* intermetallic LaRh2Be2 in I4/mmm: PBE formation energy -0.5 eV/atom
* BaTiWO6 in P6322: r²SCAN with spin-orbit coupling spin splitting at the valence edge in r2SCAN 1 meV, Rashba coefficient of the valence edge in r2SCAN 0.06 eV Å, share of the valence edge's spins on one axis in r2SCAN 50 %, spin splitting at the conduction edge in r2SCAN 0.000 meV, valley splitting of the valence edge in r2SCAN 0.000 meV
* Cs2LiLuF6 in Fm-3m: r²SCAN0 formation energy -3.6 eV/atom
* tetragonal V2FeO4: r²SCAN density 4.99 g/cm³, cohesive energy 5.87 eV/atom [lab value: V2FeO4 (spinel, Fd-3m): density 4.86 g/cm³ (X-ray density)]